Simulation summary

MoTa3Si2 [Fmm2], neutral interstitial H, 36-atom cell by BEEF-vdW → density of states within about 0.4 eV of the Fermi level 0.668 states/eV per atom
chromium diboride [P63/mmc], neutral Cr-on-B antisite (site 2 of 3), 48-atom cell by HSE06 → density of states within about 0.4 eV of the Fermi level 0.248 states/eV per atom